* CdHgTe2 (cadmium mercury telluride) (P3m1), (11-20) slab, d_slab = 11.5 Å: DFT-PBEsol surface formation energy 0.2 J/m²
* 3R-MoSe2, ultrathin sheet, 1L: HSE06@PBE E_vac − E_CBM 3.3 eV
* WSe2 (tungsten selenide), neutral Se on the W site in a sheet, calculated in a cell of 36 atoms: DFT-PBEsol E_vac − E_CBM 4.5 eV
* MnC2O6 (P2_1/c), ultrathin sheet, 1L: r2SCAN+rVV10 E_vac − E_CBM 6.8 eV
* (10-10)-oriented wurtzite ZnS surface, d_slab = 6.5 Å: DFT (LDA) surface formation energy 0.6 J/m²
* (110)-oriented intermetallic TaNbRu2 surface (P4/mmm), d_slab = 10.7 Å: r2SCAN+rVV10 work function Φ 4.7 eV
* (11-20)-oriented intermetallic CoCuSn surface (P6_3/mmc), d_slab = 6.4 Å: DFT-PBE (remark: doubtful: it includes the strain energy of another functional's geometry) surface formation energy 1.0 J/m²
* NiGe (nickel germanide), slab model of the (100) surface, around 8 angstroms thick, outermost germanium swapped out for silicon: optB86b-vdW work function Φ 4.9 eV
* perovskite MgGeO3 (Pnma), (001) surface, 7.4 Å film: WC E_vac − E_VBM 6.7 eV
* SnSSe (Cm): PET-OMat-S+D3(BJ) (machine-learned potential) formation energy from the elements -0.5 eV/atom
* MnVO4 (manganese vanadium oxide) (P2_1/c): MACE-MPA-0 (machine-learned potential) incompressibility 140 GPa
* CuZnSSe (P3m1): PBE+D4 (remark: doubtful: it includes the strain energy of another functional's geometry) formation energy from the elements -0.4 eV/atom
* Si2CGe (R3m): DFT-PBE D(E) averaged from about 0.4 eV below to about 0.4 eV above EF 0.210 states/eV per atom
* RhAsSe3 (C2/m): rev-vdW-DF2 formation energy from the elements -0.3 eV/atom
* Ge3SiO8 (C2), substitutional In on the Ge site (site 2 of 2), site fraction 1/6: DFT-PBEsol substitution energy E_sub 3.5 eV
* YScAlN3 (yttrium scandium aluminum nitride) (P3m1), (11-20) slab, d_slab = 6.4 Å: DFT-PBEsol E_vac − E_VBM 3.4 eV